Calculated properties

compound & symmetry & case & theory & result \\
\hline
trigonal Ge$_3$P$_4$ & P31c & - & SevenNet-l3i5 (machine-learned potential) & formation energy 0.1 eV/atom \\
orthorhombic NaCuH$_2$Te$_2$ & Pccm & - & r2SCAN & volume 25 Å³/atom \\
trigonal In$_3$Al$_3$N$_4$Sb$_2$ & P3m1 & - & LDA & density of states within about 0.4 eV of the Fermi level 0.203 states/eV per atom \\
orthorhombic LaTiNO$_2$ & Pmma & at 15 gigapascals & HSE06 & calculated smallest direct gap 1.718 eV \\